Computed values

Q: What does r2SCAN+U give for MgMoO4 (P21/m)?
A: The mass per unit volume is 3.88 g/cm³ and the energy above the convex hull of competing phases is 14 meV atom⁻¹.

Task: estimate the r2SCAN meta-GGA result for MgHf₂RhPd₂Sb₃ (P3m1).
Answer: mass per unit volume 9.38 g/cm³, energy above the convex hull of competing phases 14 meV atom⁻¹ and E_coh per atom 4.83 eV/atom

Q: What does r2SCAN meta-GGA give for ZrGeO₄ (Cmmm)?
A: The mass per unit volume is 5.67 g/cm³, the energy above the convex hull of competing phases is 146 meV atom⁻¹ and the E_coh per atom is 6.14 eV/atom.

Q: What does r2SCAN+rVV10 give for YAsO₃ (P2₁/c)?
A: The mass per unit volume is 4.73 g/cm³, the energy above the convex hull of competing phases is 61 meV atom⁻¹ and the E_coh per atom is 5.85 eV/atom.

Q: What does r2SCAN meta-GGA give for Fe₃Co₃Ni₂ (Pmmm)?
A: The mass per unit volume is 8.52 g/cm³, the energy above the convex hull of competing phases is 108 meV atom⁻¹, the E_coh per atom is 4.75 eV/atom and the Fermi-level density of states is 0.68 per eV per atom.

Task: estimate the r2SCAN+rVV10 result for WBSe₃ (R3m).
Answer: mass per unit volume 7.60 g/cm³, energy above the convex hull of competing phases 15 meV atom⁻¹ and E_coh per atom 5.01 eV/atom

Task: estimate the r2SCAN meta-GGA result for SmAu₂Sn (Fm3̄m).
Answer: mass per unit volume 12.46 g/cm³ and Fermi-level density of states 0.311 per eV per atom

Q: What does r2SCAN meta-GGA give for BaRh₂Sb₂ (I4/mmm)?
A: The mass per unit volume is 7.80 g/cm³, the E_coh per atom is 4.37 eV/atom and the Fermi-level density of states is 0.755 per eV per atom.

Task: estimate the r2SCAN meta-GGA result for SrSc₄O₆ (C2/m).
Answer: mass per unit volume 4.57 g/cm³, energy above the convex hull of competing phases 61 meV atom⁻¹, E_coh per atom 6.62 eV/atom and Fermi-level density of states 0.16 per eV per atom

Task: estimate the r2SCAN meta-GGA result for CoHfTe (F4̄3m).
Answer: mass per unit volume 10.92 g/cm³, energy above the convex hull of competing phases 345 meV atom⁻¹, E_coh per atom 4.75 eV/atom and Fermi-level density of states 0.72 per eV per atom

Q: What does r2SCAN meta-GGA give for MgS₂ (Pa3̄)?
A: The mass per unit volume is 2.59 g/cm³, the energy above the convex hull of competing phases is 2 meV atom⁻¹ and the E_coh per atom is 3.64 eV/atom.

Q: What does r2SCAN+rVV10 give for CsHgInSe₃ (C2/c)?
A: The mass per unit volume is 5.72 g/cm³, the energy above the convex hull of competing phases is 4 meV atom⁻¹ and the E_coh per atom is 2.88 eV/atom.

Q: What does r2SCAN meta-GGA give for CaLu3Sc4Ir8 (Pm-3m)?
A: The mass per unit volume is 13.46 g/cm³, the energy above the convex hull of competing phases is 54 meV atom⁻¹, the E_coh per atom is 6.46 eV/atom and the Fermi-level density of states is 0.20 per eV per atom.

Task: estimate the vdW-DF-cx result for Y₃In₂Te₆ (R3̄m).
Answer: mass per unit volume 5.84 g/cm³, energy above the convex hull of competing phases 63 meV atom⁻¹ and Fermi-level density of states 0.28 per eV per atom

Q: What does r2SCAN meta-GGA give for Cr₉C₇N₂ (Amm2)?
A: The mass per unit volume is 6.61 g/cm³, the energy above the convex hull of competing phases is 101 meV atom⁻¹, the E_coh per atom is 5.33 eV/atom and the Fermi-level density of states is 0.26 per eV per atom.

Task: estimate the DFT (PBEsol) result for CaPt2O4 (P42/mmc).
Answer: mass per unit volume 9.04 g/cm³, energy above the convex hull of competing phases 84 meV atom⁻¹ and Fermi-level density of states 0.78 per eV per atom